formula	space group	functional	electron work function [eV]
Zr₂Al₃(0 1 0)	Fdd2	r2SCAN+rVV10	3.9
VRh(1 1 0)	Cmmm	r2SCAN	4.7